Calculated properties

Task: estimate the r2SCAN+D3(BJ) result for Cd substituting for Ga in InGaPSb [R3m] (25% Cd).
Answer: density of states within about 0.4 eV of the Fermi level 0.150 states/eV per atom

Q: What does PBEsol give for Ta₄Nb₄C₇P [Imm2]?
A: The volume is 12 Å³ per atom.

Q: What does vdW-DF-cx give for a 2D slab of ordered GeTe₀.₅Se₀.₅?
A: The calculated band gap is 1.0 eV.

Task: estimate the PBE result for orthorhombic GeS [Pnma] (remark: doubtful: it includes the strain energy of another functional's geometry).
Answer: formation energy -0.3 eV per atom
As measured, it has a formation enthalpy of -69 kJ/mol (298 K).

Task: estimate the PBEsol result for Fe_Zn (site 3 of 3) in ordered Mg₀.₄Zn₀.₆O [Cm] (sublattice concentration 1/9) (remark: doubtful: the moment doesn't fit the electron count, so bands are partly filled on this k-mesh).
Answer: net spin moment of the cell 4.23 μB and largest spin moment on one atom 3.563 μB

Q: What does HSEsol give for Ga substituting for Si (site 4 of 4) in HfSi2N4 [Pm] (25% Ga) (remark: doubtful: the moment doesn't fit the electron count, so bands are partly filled on this k-mesh)?
A: The calculated widest gap near the Fermi level is 1.930 eV, the calculated gap between filled and empty levels is 0.000 eV, the net spin moment of the cell is 0.601 μB and the largest spin moment on one atom is 0.423 μB.

Q: What does PET-OMAD-S (machine-learned potential) give for S substituting for P in CaCuP [P63/mmc] (1 in 8)?
A: The substitution energy is -0.5 eV.

Task: estimate the rSCAN result for the (101̄0) facet of ordered Ge₀.₇₅Si₀.₂₅ [P6₃mc] (hydrogen-terminated film, 13.6 Å thick).
Answer: electron affinity 3.6 eV

Q: What does PBE give for Oᵢ⁰ in HfTa₄C₅ [C2/m] (30 atoms per supercell)?
A: The density of states within about 0.4 eV of the Fermi level is 0.267 states/eV per atom.

Q: What does SevenNet-l3i5 (machine-learned potential) give for the (110) facet of Ta₃Mo₃N₄ [P4mm] (slab thickness = 4.3 Å)?
A: The surface energy is 1.7 J/m².

Q: What does rev-vdW-DF2 give for a 2D slab of scacchite (MnCl₂) [R3̄m] (1-layer slab) (remark: not the ground state)?
A: The net magnetic moment is 1.7 μB per atom.

Q: What does PBEsol give for the (0001) facet of corundum-type In₂O₃ [R3̄c] (slab thickness = 4.8 Å)?
A: The electron affinity is 4.4 eV.
Experimentally, In2O3 (Ia-3) has an electron affinity of 4.5 eV.

Q: What does PBE give for the (110) facet of ordered Sc₀.₄In₀.₂Al₀.₄N [C2/m] (slab thickness = 11.7 Å)?
A: The ionization potential is 3.5 eV.

Task: estimate the rev-vdW-DF2 result for a 2D slab of 1T-PtS₂ (1-layer slab).
Answer: calculated smallest direct gap 1.889 eV

Task: estimate the LDA result for 1T-PtSe₂.
Answer: density of states at the Fermi level 0.298 states/eV per atom and mean Fermi velocity 4.126 10⁵ m/s

Task: estimate the PBE result for CdSnS₂ [P4/mmm] (remark: doubtful: it includes the strain energy of another functional's geometry).
Answer: formation energy -0.4 eV per atom

Q: What does r²SCAN give for the (101̄0) facet of HfCr₂ [P6₃/mmc] (slab thickness = 13.0 Å)?
A: The density of states within about 0.2 eV of the Fermi level is 0.897 states/eV per atom.

Task: estimate the PBEsol result for the (001) facet of MoPt2-type VPt₂ (slab thickness = 8.4 Å).
Answer: work function 5.3 eV

Task: estimate the r²SCAN result for ordered InAs₀.₅P₀.₅ [P4̄m2].
Answer: bulk modulus 63 GPa

Task: estimate the MACE-MPA-0 (machine-learned potential) result for Pd₄Ni₂Si₃ [Amm2].
Answer: formation energy -0.6 eV per atom

Task: estimate the PBEsol result for the (112̄0) facet of ordered Sn₀.₂Ge₀.₈Se₀.₂Te₀.₈ [R3m] (slab thickness = 4.2 Å).
Answer: surface energy 0.3 J/m²

Task: estimate the PBE+D3(BJ) result for Si_Ge⁰ (site 1 of 3) in ordered Ge₁.₅Si₁.₅N₄ [Cc] (28-atom supercell, referenced to the pure elements) (remark: doubtful: it includes the strain energy of another functional's geometry).
Answer: formation energy -2.3 eV

Q: What does PBE+D3(BJ) give for a 2D slab of HfSSe [P2/m] (2 layers thick)?
A: The electron affinity is 5.2 eV.

Task: estimate the MACE-MPA-0 (machine-learned potential) result for Sc₄Al₃Cu [Im3̄m].
Answer: bulk modulus 81 GPa